Computed values

* Ir(CH2CHCH2)(CO)3 adsorbed on the Ir (211) facet: rev-vdW-DF2 (remark: some starts fell apart, so it may be short-lived) minimum Ir-Ir bond length between adsorbate and surface 2.72 Å, nearest surface Ir distance from adsorbate C 1.95 Å, nearest surface Ir distance from adsorbate H 1.83 Å, longest intra-adsorbate C-C bond length 1.49 Å, r(C–H) within the adsorbate 1.21 Å, maximum Ir–C bond distance in the adsorbate 2.17 Å